DFT results

| crystal | case | functional | remark | shortest Mo–O bond [Å] | longest Mo-O bond distance [Å] | smallest bonded Mo–Mo distance [Å] | largest bond length d(Mo–Mo) [Å] | r(Mo_surf–O_ads) [Å] |
|---|---|---|---|---|---|---|---|---|
| Mo(110), with half a layer of O in threefold hollows (2×1) | surface Mo atom (bonded to 2 O and 10 Mo, and to O of the adsorbate; 1.1 Å below the adsorbate-free surface's top heavy atom) beside intact adsorbed HCOOH, coverage 0.89 per nm² | r²SCAN+rVV10 | at best metastable, as a reacted form is lower | 2.04 | 2.07 | 2.61 | 3.20 | 2.36 |